DFT results

gaseous MoO(Me-amd)2, name: bis(N,N'-dimethylacetamidinato)oxomolybdenum; ωB97X-D3(BJ); charge on the Mo atom from Hirshfeld population analysis (HPA) 0.62 e; charge on the O atom from Hirshfeld population analysis (HPA) -0.39 e; Hirshfeld charge on each N,N'-dimethylacetamidinato ligand -0.12 e